Computed values

Calculations on the gas-phase dissociation SiF(OEt) → Si(OEt) + F with r²SCAN-D4//ωB97X-D3(BJ) (remark: not checked against measurements) yield a bond dissociation energy D_0 of 6.40 eV.
Calculations on the gas-phase dissociation GeH3(iBu) → GeH2(iBu) + H with B2GP-PLYP-D3(BJ)//ωB97X-D3(BJ) (remark: not checked against measurements) yield a bond dissociation energy D_0 of 3.51 eV.
Calculations on the unimolecular decomposition of MoH<sub>2</sub>Cl<sub>2</sub>(g) to MoHCl<sub>2</sub>(g) and H(g) with PBE0-D3(BJ)//ωB97X-D3(BJ) (remark: not checked against measurements) yield a bond dissociation energy D_0 of 2.40 eV.
Calculations on the gas-phase dissociation SbH2(SiMe3) → SbH(SiMe3) + H with ωB97M-V//ωB97X-D3(BJ) (remark: not checked against measurements) yield a bond dissociation energy D_0 of 2.77 eV.
With r²SCAN-D4//ωB97X-D3(BJ), we obtain for BCl(NH<sub>2</sub>)(g) dissociating to BCl(g) and NH<sub>2</sub>(g) (remark: not checked against measurements) a bond dissociation energy D_0 of 4.32 eV.
With PBE0-D3(BJ)//ωB97X-D3(BJ), we obtain for the gas-phase dissociation InBr3(SMe2) → InBr3 + Me2S (remark: not checked against measurements) a bond dissociation energy D_0 of 1.13 eV.
Calculations on the gas-phase dissociation AlEt2Cl → AlEt2 + Cl with B2GP-PLYP-D3(BJ)//ωB97X-D3(BJ) (remark: not checked against measurements) yield a bond dissociation energy D_0 of 5.22 eV.
With B2GP-PLYP-D3(BJ)//ωB97X-D3(BJ), we obtain for the unimolecular decomposition of HfF(OH)<sub>2</sub>(g) to Hf(OH)<sub>2</sub>(g) and F(g) (remark: not checked against measurements) a bond dissociation energy D_0 of 6.66 eV.
With ωB97M-V//ωB97X-D3(BJ), we obtain for the gas-phase dissociation AlMe2(NHtBu) → AlMe(NHtBu) + CH3 (remark: not checked against measurements) a bond dissociation energy D_0 of 3.68 eV.
Calculations on the gas-phase dissociation InMe2(iPr) → InMe2 + iPr with r²SCAN-D4//ωB97X-D3(BJ) (remark: not checked against measurements) yield a bond dissociation energy D_0 of 1.95 eV.
With PBE0-D3(BJ)//ωB97X-D3(BJ), we obtain for the unimolecular decomposition of SiOClBr(g) to SiOBr(g) and Cl(g) (remark: not checked against measurements) a bond dissociation energy D_0 of 4.19 eV.
With r²SCAN-D4//ωB97X-D3(BJ), we obtain for B(SiH<sub>3</sub>)<sub>2</sub>(g) dissociating to B(SiH<sub>3</sub>)(g) and SiH<sub>3</sub>(g) (remark: not checked against measurements; a structure keeps a stray imaginary mode) a bond dissociation energy D_0 of 3.39 eV.
With PBE0-D3(BJ)//ωB97X-D3(BJ), we obtain for the gas-phase dissociation ScCl3(OMe2) → ScCl3 + Me2O (remark: not checked against measurements) a bond dissociation energy D_0 of 1.44 eV.
With r²SCAN-D4//ωB97X-D3(BJ), we obtain for the gas-phase dissociation SiCl(OMe)2 → Si(OMe)2 + Cl (remark: not checked against measurements) a bond dissociation energy D_0 of 3.04 eV.
With CCSD(T)//ωB97X-D3(BJ), we obtain for the gas-phase dissociation InMe3(OH2) → InMe2(OH2) + CH3 (remark: not checked against measurements) a bond dissociation energy D_0 of 2.82 eV.
Calculations on the gas-phase dissociation CoCp(PH3) → CoCp + PH3 with ωB97M-V//ωB97X-D3(BJ) (remark: not checked against measurements) yield a bond dissociation energy D_0 of 1.42 eV.